{"compound": "TiC (100), bare", "system": "bis(ethylcyclopentadienyl)ruthenium adsorbed, 1.21 nm² of surface per supercell", "method": "transition-state theory on r2SCAN+rVV10", "remark": "not checked against measurements", "activation energy for molecular desorption from the Arrhenius equation at 250 °C [eV]": 0.91, "log10 of the attempt frequency for molecular desorption in s⁻¹ at 250 °C": 17.8, "log10[k_des,mol (s⁻¹)] at 150 °C": 7.0, "log10[k_des,mol (s⁻¹)] at 250 °C": 9.1, "log10[k_des,mol (s⁻¹)] at 350 °C": 10.5, "log10[k_des,mol (s⁻¹)] at 450 °C": 11.5}
{"compound": "clean (110) facet of W", "system": "SiH3(NSi2H6) adsorbed on a full inhibitor layer of aniline (bound by aniline → C6H6N* + ½ H2; 2.7 per nm²), 1.48 nm² of surface per supercell", "method": "transition-state theory on optB88-vdW//r2SCAN+rVV10", "remark": "not checked against measurements; it binds more strongly between the inhibitors; with estimated vibrations", "activation energy for molecular desorption from the Arrhenius equation at 250 °C [eV]": 0.67, "log10[k_des,mol (s⁻¹)] at 150 °C": 8.0, "log10[k_des,mol (s⁻¹)] at 250 °C": 9.6, "log10[k_des,mol (s⁻¹)] at 350 °C": 10.6}
{"compound": "amorphous HfO₂ with 6.7 OH per 100 Å² of surface", "system": "HfCl4 adsorbed on a full inhibitor layer of phenylphosphonic acid (bound by PhPO3H2 + OH* → PC6H5O3* + H* + H2O; 3.3 per nm²), less one molecule per cell,, 1.19 nm² of surface per supercell", "method": "transition-state theory on rev-vdW-DF2//r2SCAN+rVV10", "remark": "not checked against measurements; one patch of a glass that a learned potential made; with estimated vibrations", "activation energy for molecular desorption from the Arrhenius equation at 250 °C [eV]": 1.24, "log10[k_des,mol (s⁻¹)] at 150 °C": 3.0, "log10[k_des,mol (s⁻¹)] at 250 °C": 5.8, "log10[k_des,mol (s⁻¹)] at 350 °C": 7.7}
{"compound": "clean (0001) facet of Ru", "system": "dicobalt hexacarbonyl tert-butylacetylene adsorbed on a full inhibitor layer of aniline (bound by aniline → C6H6N* + ½ H2; 1.9 per nm²), 1.57 nm² of surface per supercell", "method": "transition-state theory on r2SCAN+rVV10", "remark": "not checked against measurements; with estimated vibrations", "activation energy for molecular desorption from the Arrhenius equation at 250 °C [eV]": 1.06, "log10 of the attempt frequency for molecular desorption in s⁻¹ at 250 °C": 18.9, "log10[k_des,mol (s⁻¹)] at 150 °C": 6.3, "log10[k_des,mol (s⁻¹)] at 250 °C": 8.7, "log10[k_des,mol (s⁻¹)] at 350 °C": 10.3}
{"compound": "bare Ta(110)", "system": "tricarbonyl(trimethylenemethane)ruthenium adsorbed, 1.23 nm² cell", "method": "transition-state theory on r2SCAN+rVV10", "remark": "the adsorbed molecule has a nearly broken bond", "activation energy for molecular desorption from the Arrhenius equation at 250 °C [eV]": 8.42, "log10 of the attempt frequency for molecular desorption in s⁻¹ at 250 °C": 20.3, "log10[k_des,mol (s⁻¹)] at 150 °C": -80.0, "log10[k_des,mol (s⁻¹)] at 250 °C": -60.8, "log10[k_des,mol (s⁻¹)] at 350 °C": -47.8, "log10[k_des,mol (s⁻¹)] at 450 °C": -38.4}
{"compound": "SiO₂ (amorphous, 4.1 surface F per nm²)", "system": "(1-ethyl-1,4-cyclohexadiene)(ethylbenzene)ruthenium adsorbed, 1.45 nm² of surface per supercell", "method": "transition-state theory on optB88-vdW//r2SCAN+rVV10", "remark": "not checked against measurements; crowded by its periodic images; one patch of a glass that a learned potential made; the slab has a lower form", "activation energy for molecular desorption from the Arrhenius equation at 250 °C [eV]": 1.03, "log10[k_des,mol (s⁻¹)] at 150 °C": 5.9, "log10[k_des,mol (s⁻¹)] at 250 °C": 8.3, "log10[k_des,mol (s⁻¹)] at 350 °C": 9.8, "log10[k_des,mol (s⁻¹)] at 450 °C": 10.9}
{"compound": "wz-CoO(0001) with 5.7 bridging OH nm⁻², as a model of the native oxide on cobalt", "system": "MoCl5 adsorbed on a full inhibitor layer of 3-hexyne (bound by hexyne + H* → C6H11*; 2.8 per nm²), 1.40 nm² of surface per supercell", "method": "transition-state theory on optB88-vdW//r2SCAN+rVV10", "remark": "not checked against measurements; the adsorbed precursor is ionized, so this holds only at about one per cell; this method nearly closes the oxide's gap; with estimated vibrations", "activation energy for molecular desorption from the Arrhenius equation at 400 °C [eV]": 1.10, "log10[k_des,mol (s⁻¹)] at 250 °C": 5.9, "log10[k_des,mol (s⁻¹)] at 400 °C": 8.3, "log10[k_des,mol (s⁻¹)] at 550 °C": 9.8}
{"compound": "amorphous Al₂O₃ with 7.2 OH per 100 Å² of surface", "system": "MoO2Cl2 adsorbed on a full inhibitor layer of trimethoxy(phenyl)silane (bound by SiPh(OMe)3 + H* → SiC8H11O2* + CH4O; 1.8 per nm²), less one molecule per cell,, 1.11 nm² of surface per supercell", "method": "transition-state theory on r2SCAN+rVV10", "remark": "not checked against measurements; one patch of a glass that a learned potential made; the slab has a lower form; with estimated vibrations", "activation energy for molecular desorption from the Arrhenius equation at 400 °C [eV]": 1.39, "log10 of the attempt frequency for molecular desorption in s⁻¹ at 400 °C": 17.8, "log10[k_des,mol (s⁻¹)] at 250 °C": 4.4, "log10[k_des,mol (s⁻¹)] at 400 °C": 7.4, "log10[k_des,mol (s⁻¹)] at 550 °C": 9.3}
{"compound": "TiN (100), bare", "system": "RuO4 adsorbed on a full inhibitor layer of butanoic acid (bound by nPrCOOH → C4H7O2* + ½ H2; 5.6 per nm²), less one molecule per cell,, 1.78 nm² of surface per supercell", "method": "transition-state theory on rev-vdW-DF2//r2SCAN+rVV10", "remark": "not checked against measurements; with estimated vibrations", "activation energy for molecular desorption from the Arrhenius equation at 250 °C [eV]": 4.10, "log10[k_des,mol (s⁻¹)] at 150 °C": -31.1, "log10[k_des,mol (s⁻¹)] at 250 °C": -21.8, "log10[k_des,mol (s⁻¹)] at 350 °C": -15.4}
{"compound": "molybdenum (110) surface with an ordered (2×1) oxygen adlayer in three-fold hollows at half-monolayer coverage", "system": "tricarbonyl(trimethylenemethane)ruthenium adsorbed on a full inhibitor layer of (dimethylamino)trimethylsilane (bound by SiMe3(NMe2) → SiC3H9* + C2H6N*; 1.1 per nm²), less one molecule per cell,, 1.82 nm² of surface per supercell", "method": "transition-state theory on optB88-vdW//r2SCAN+rVV10", "remark": "not checked against measurements; with estimated vibrations", "activation energy for molecular desorption from the Arrhenius equation at 250 °C [eV]": 0.73, "log10[k_des,mol (s⁻¹)] at 150 °C": 8.9, "log10[k_des,mol (s⁻¹)] at 250 °C": 10.5, "log10[k_des,mol (s⁻¹)] at 350 °C": 11.7}
{"compound": "non-crystalline Si₃N₄ with 4.3 surface NH₂ and 4.3 surface NH per square nanometer", "system": "bis(acetylacetonato)dicarbonylruthenium adsorbed, 2.33 nm² of surface per supercell", "method": "transition-state theory on ωB97M-V//r2SCAN+rVV10", "remark": "not checked against measurements; one patch of a glass that a learned potential made; the slab has a lower form", "activation energy for molecular desorption from the Arrhenius equation at 250 °C [eV]": 1.08, "log10[k_des,mol (s⁻¹)] at 150 °C": 6.7, "log10[k_des,mol (s⁻¹)] at 250 °C": 9.2, "log10[k_des,mol (s⁻¹)] at 350 °C": 10.8, "log10[k_des,mol (s⁻¹)] at 450 °C": 12.0}
{"compound": "bare C54-TiSi2(001)", "system": "(benzene)(1,3-cyclohexadiene)ruthenium adsorbed, 1.57 nm² cell", "method": "transition-state theory on optB88-vdW//r2SCAN+rVV10", "remark": "not checked against measurements; the adsorbed molecule has a nearly broken bond; the slab has a lower form", "activation energy for molecular desorption from the Arrhenius equation at 250 °C [eV]": 3.07, "log10[k_des,mol (s⁻¹)] at 150 °C": -17.5, "log10[k_des,mol (s⁻¹)] at 250 °C": -10.5, "log10[k_des,mol (s⁻¹)] at 350 °C": -5.8, "log10[k_des,mol (s⁻¹)] at 450 °C": -2.4}
{"compound": "bare W-terminated (0001) surface of WC", "system": "MoO2Cl2 adsorbed on a full inhibitor layer of aniline (bound by aniline → C6H6N* + ½ H2; 3.4 per nm²), less one molecule per cell,, 0.88 nm² of surface per supercell", "method": "transition-state theory on rev-vdW-DF2//r2SCAN+rVV10", "remark": "not checked against measurements; the layer has a lower form; with estimated vibrations", "activation energy for molecular desorption from the Arrhenius equation at 400 °C [eV]": 4.24, "log10[k_des,mol (s⁻¹)] at 250 °C": -22.5, "log10[k_des,mol (s⁻¹)] at 400 °C": -13.3, "log10[k_des,mol (s⁻¹)] at 550 °C": -7.6}
{"compound": "amorphous MoO₃ with an OH density of 4.1 nm⁻², as a model of native Mo oxide", "system": "tricarbonyl(trimethylenemethane)ruthenium adsorbed on a full inhibitor layer of aniline (bound by aniline + OH* → C6H6N* + H2O; 2.7 per nm²), 1.46 nm² of surface per supercell", "method": "transition-state theory on optB88-vdW//r2SCAN+rVV10", "remark": "not checked against measurements; one patch of a glass that a learned potential made; with estimated vibrations", "activation energy for molecular desorption from the Arrhenius equation at 250 °C [eV]": 0.91, "log10[k_des,mol (s⁻¹)] at 150 °C": 6.6, "log10[k_des,mol (s⁻¹)] at 250 °C": 8.7, "log10[k_des,mol (s⁻¹)] at 350 °C": 10.1}